DFT results

revPBE run on In₂Pt(111) slab (space group Fm3̄m), d_slab = 18.7 Å finished: DOS near EF (about ±0.2 eV) = 0.452 states/eV per atom
LDA run on Ga₂SSe (space group R3m), atomically thin sheet, 2-layer (remark: doubtful) finished: CBM depth below vacuum = 4.49 eV
GGA-PBE run on zinc(II) oxide (ZnO) (space group Imm2), nitrogen incorporated on the oxygen sublattice, 12.5% N-doped, under -4.5% (110) epitaxial strain (remark: doubtful: the moment doesn't fit the electron count, so bands are partly filled on this k-mesh) finished: calculated widest band gap in the vicinity of the Fermi level = 0.389 eV, calculated occupied-unoccupied gap = 0.000 eV [experiment: undoped ZnO (wurtzite, P63mc): band gap 3.37 eV]
LDA run on zinc-blende InP (space group F-43m), (110) surface, 8.4 Å film finished: CBM depth below vacuum = 4.34 eV [experiment: electron affinity 4.38 eV (single crystal, (110) face, photoelectric threshold minus gap)]